Task: estimate the PET-OMAD-S+D3(BJ) (machine-learned potential) result for Nb3VO10 (space group Pm) (remark: doubtful: the cell and its end members may not have kept one structure).
Answer: energy of mixing from V2O5 and Nb2O5 in the Pmmn structure 12.07 meV/atom